DFT results

Task: estimate the PBEsol ΔSCF on r²SCAN+rVV10 geometries result for an O atom (in CH3O; bonded to C, and to C of the surface) of reacted MeOH (split into CH3O (on C) and H (on C)) on bare diamond(100) with an (2×1) reconstruction of symmetric dimers (coverage = 0.99/nm2) (remark: not checked against measurements; other products may be lower).
Answer: core-level O 1s binding-energy shift (relative to O bonded to H and C in gaseous MeOH) -0.97 eV

Q: What does DFT-PBEsol give for the band of the rock of CH2 bonded to C and Zn (mixed with the rock of CH3 bonded to C; one mode per cell) at the reacting site after the step ZnEt2 → ZnEt* + Et* on pristine Ir(111) (cell area 1.0 nm²) (remark: not checked against measurements; the product may have lower forms)?
A: The infrared intensity (per cell, field normal to the surface) is 0.2 km/mol.

Task: estimate the HSE06-D3(BJ)//r²SCAN+rVV10 result for the reaction N-TaCl4* + N2H4 → N-TaCl3(NHNH2)* + HCl (co-reactant's ligand exchange; following N-H* + TaCl5 → N-TaCl4* + HCl; the grafted Ta is bonded to one N of the surface; one surface proton has also moved) on β-phase Si₃N₄(0001) at coverages of 6.0 NH₂ nm⁻² and 6.0 NH nm⁻² (1.50 nm² supercell) (remark: not checked against measurements).
Answer: adsorption energy before reaction (negative if bound) -0.91 eV and reaction energy (from the separated reactants to the separated products, at the best site found) 0.53 eV

Q: What does RPBE on r²SCAN geometries give for a Zn-for-Pd substitution in dipalladium silicide in P-62m (lowest-energy inequivalent site) (remark: not checked against measurements)?
A: The solution energy (against bulk Zn and bulk Pd) is 0.73 eV.

Task: estimate the LAK on r²SCAN geometries result for an O atom (bonded to 2 Ga and 1 Zn; 2.84 Å from the defect) at an O vacancy holding two H (charge 0; as two H on metals; the missing O was bonded to 1 Ga and 3 Zn; nearest metals Ga at 1.8 Å, Zn at 2.1 Å, Zn at 2.2 Å, Zn at 3.1 Å and Zn at 3.2 Å) in amorphous Ga-Zn-O with Ga:Zn = 1:2 (remark: such values missed their lab check; a learned potential made the glass; includes a lasting rearrangement of the glass).
Answer: quadrupole coupling C_Q of ¹⁷O 5.00 MHz

Q: What does RPBE on rescaled PBEsol geometries give for the step running along the [1-11] direction on the (110) facet of tungsten silicide ((4 3 -1) vicinal of the C11b structure (terraces 13.7 Å), one-layer unreconstructed stoichiometric step edge, terminated as favoured by PBEsol at midpoint chemical potentials, lowest-CN atom Si with 5 neighbours) (remark: such dipoles came out smaller than the few measured ones)?
A: The step dipole moment per period (positive if it lowers the work function) is -0.195 D.

Task: estimate the HSE06+D3(BJ) result for a regular Sn-Al bond with added 2 H near the interface of amorphous Al2O3 on SnO(001) (located in SnO, interface 1 at a distance of 0.7 Å) (remark: one site in one model; shallow levels aren't counted; the passivant doesn't stay bonded at the defect; the defect moves or rebonds away from this site).
Answer: stable charge across the gap of SnO 2 e

Q: What does HSE06 ΔSCF on r²SCAN+rVV10 geometries give for an N atom (bonded to 3 F, and to Hf of the surface) of intact adsorbed NF3 on clean m-HfO₂(-111) (coverage = 0.76/nm2) (remark: its lab check passed, but had no case like this; at best metastable, as a reacted form is lower; less sure, as electrons probably drifted into a level that the hole pulls down)?
A: The core-level N 1s binding energy (from the vacuum level of the adsorbate-free surface, calibrated to one measured line) is 413.48 eV.

Q: What does transition-state theory on r²SCAN+rVV10 give for a single Al adatom on Cu(100) under 1.5% of biaxial tension (remark: not checked against measurements; the prefactor is assumed, and may be tenfold off)?
A: The rate per path of exchange with a surface atom (25 °C) is 45 s⁻¹, the rate per path of exchange with a surface atom (100 °C) is 7900 s⁻¹, the rate per path of exchange with a surface atom (250 °C) is 2.8e+06 s⁻¹ and the rate per path of exchange with a surface atom (400 °C) is 7.4e+07 s⁻¹.

Q: What does DFT-r2SCAN give for Ru Σ7 (0001) twist GB (hcp) with Pd (Γ = 1/1.33 atoms/nm²) (remark: this method missed its lab check)?
A: The segregation energy from a substitutional site in bulk Ru (negative if bound) (most stable site) is -0.44 eV.

Task: estimate the LC-ωPBE-D3(BJ)/SMD//B3LYP-D4 with no outer waters and a literature proton hydration energy result for the aqueous half-reaction [Cu(C6H5O)(H2O)5]⁺ + e⁻ ⇌ [Cu(C6H5O)(H2O)] + 4 H2O (ligand, in any protonation state: phenolate) (remark: the same calculation in ωB97M-V/SMD missed its lab check; the method's mean absolute error on like measurements is 0.44 V).
Answer: standard reduction potential vs SHE 0.78 V

Q: What does DFT-r2SCAN give for Mg replacing Si at a (011) twin boundary in NiSi (MnP-type) (3.01 solutes per nm² of boundary) (remark: the solute's site lies off the boundary plane)?
A: The shortest Mg-Ni distance is 2.44 Å, the shortest Mg-Si distance is 2.72 Å, the Bader charge of the Mg solute is 1.59 e and the expansion normal to the boundary, relative to the clean one is 0.11 Å.